formula	case	functional	remark	ΔH_298K for the reaction [eV]
reaction MoCp(CO)2(NO)(g) + 4/3 O3(g) → Mo(s) + 7 CO(g) + 5/2 H2(g) + 1/2 N2(g)	-	ωB97M-V with measured sublimation enthalpies	this method missed its lab check	-8.74
reaction Ru(cymene)(chd)(g) + 21 H2(g) → Ru(s) + 16 CH4(g)	chd: 1,3-cyclohexadiene, cymene: p-cymene	ωB97M-V with measured sublimation enthalpies	this method missed its lab check	-14.91